trigonal Mg₄As₂O₉ (space group P3̄, trigonal), pressure: 8 GPa by PBE => unit-cell edge length a 5.002 Å, c-axis lattice parameter 13.38 Å, crystallographic density D_x 4.478 g/cm^3, average nearest-neighbor distance 1.874 Å, shortest As–neighbor distance in the first coordination shell 1.766 Å, maximum distance from As to its first-shell neighbors 1.926 Å
orthorhombic SnGe₃O₈ (space group Immm, orthorhombic), +2.4% uniaxial strain parallel to [010] by PBEsol => unit-cell edge length a 5.894 Å, b-axis length 6.497 Å, c-axis lattice parameter 6.465 Å, crystallographic density D_x 6.232 g/cm^3, average nearest-neighbor distance 1.904 Å, shortest O–neighbor distance in the first coordination shell 1.886 Å
tetragonal CdFeO₂ (space group P4/mmm, tetragonal) by PBEsol => unit-cell edge length a 3.827 Å, crystallographic density D_x 7.253 g/cm^3, average nearest-neighbor distance 2.053 Å
orthorhombic IrCu₂Al₃ (space group Fmm2, orthorhombic) by r2SCAN => unit-cell edge length a 4.610 Å, b-axis length 8.296 Å, c-axis lattice parameter 8.594 Å, crystallographic density D_x 8.090 g/cm^3, average nearest-neighbor distance 2.416 Å, shortest Cu–neighbor distance in the first coordination shell 2.305 Å
orthorhombic Ag₂NiSi₂O₆ (space group Fdd2, orthorhombic) by PBE+U => unit-cell edge length a 7.722 Å, b-axis length 21.90 Å, c-axis lattice parameter 7.239 Å
monoclinic Ru₂NbVN₄ (space group Cm, monoclinic), (001) in-plane biaxial strain of -1.2% by PBE => unit-cell edge length a 5.687 Å, b-axis length 5.482 Å, c-axis lattice parameter 5.730 Å, crystallographic density D_x 8.416 g/cm^3, average nearest-neighbor distance 2.059 Å, shortest Ru–neighbor distance in the first coordination shell 2.029 Å
rhombohedral K₂TaNbO₆ (space group R3m, rhombohedral) by PBE => unit-cell edge length a 5.715 Å, c-axis lattice parameter 14.04 Å, crystallographic density D_x 5.621 g/cm^3, average nearest-neighbor distance 2.099 Å, shortest O–neighbor distance in the first coordination shell 1.923 Å, maximum distance from O to its first-shell neighbors 2.127 Å
orthorhombic WMo (space group Cmmm, orthorhombic) by PBE => unit-cell edge length a 3.173 Å, b-axis length 4.490 Å, c-axis lattice parameter 4.482 Å, crystallographic density D_x 14.55 g/cm^3, average nearest-neighbor distance 2.746 Å, shortest Mo–neighbor distance in the first coordination shell 2.746 Å
Ga₄N₃Cl₃, nanosheet, uniaxial Δa/a_0 = +2%, with a the shortest lattice vector by LDA => unit-cell edge length a 3.291 Å, b-axis length 15.95 Å, average nearest-neighbor distance 1.946 Å, height difference Δz between the highest and lowest atoms 5.523 Å, shortest Cl–neighbor distance in the first coordination shell 2.108 Å, maximum distance from Cl to its first-shell neighbors 2.284 Å
Cs4RhCuC4 (space group P-3m1), +3% biaxial strain in the (11-20) plane by PBEsol => unit-cell edge length a 5.732 Å, c-axis lattice parameter 10.44 Å, crystallographic density D_x 4.285 g/cm^3, average nearest-neighbor distance 2.223 Å, shortest C–neighbor distance in the first coordination shell 1.292 Å, maximum distance from C to its first-shell neighbors 1.292 Å
rhombohedral CdZnSeTe (space group R3m, rhombohedral), +1.5% uniaxial strain parallel to [11̄00] by PBEsol => unit-cell edge length a 4.342 Å, c-axis lattice parameter 20.95 Å, crystallographic density D_x 5.657 g/cm^3, average nearest-neighbor distance 2.539 Å, shortest Cd–neighbor distance in the first coordination shell 2.645 Å, maximum distance from Cd to its first-shell neighbors 2.804 Å
trigonal Al₈P₂As₃Sb₃ (space group P3m1, trigonal), -1.2% uniaxial strain parallel to [0001] by r2SCAN => unit-cell edge length a 4.107 Å, c-axis lattice parameter 26.75 Å, crystallographic density D_x 3.687 g/cm^3, average nearest-neighbor distance 2.470 Å, shortest Al–neighbor distance in the first coordination shell 2.364 Å, maximum distance from Al to its first-shell neighbors 2.650 Å
Sr2TiNbO6 (space group I4/m) by r2SCAN => unit-cell edge length a 5.611 Å, c-axis lattice parameter 7.975 Å, crystallographic density D_x 5.449 g/cm^3, average nearest-neighbor distance 2.125 Å, shortest Sr–neighbor distance in the first coordination shell 2.689 Å, maximum distance from Sr to its first-shell neighbors 2.942 Å
SnGe5S3Se3, sheet by PBEsol => unit-cell edge length a 5.636 Å, b-axis length 8.803 Å, average nearest-neighbor distance 2.464 Å, height difference Δz between the highest and lowest atoms 2.745 Å
orthorhombic InGaSTe (space group Pmn2₁, orthorhombic), +3% uniaxial strain parallel to [100] by PBEsol => unit-cell edge length a 4.199 Å, b-axis length 10.65 Å, c-axis lattice parameter 4.509 Å, crystallographic density D_x 5.670 g/cm^3, average nearest-neighbor distance 2.587 Å, shortest Te–neighbor distance in the first coordination shell 2.662 Å
Au8O3S (space group P-42m), -1.6% biaxial strain in the (001) plane by PBEsol => unit-cell edge length a 4.704 Å, c-axis lattice parameter 10.07 Å, crystallographic density D_x 12.34 g/cm^3, average nearest-neighbor distance 2.057 Å, shortest S–neighbor distance in the first coordination shell 2.225 Å, maximum distance from S to its first-shell neighbors 2.225 Å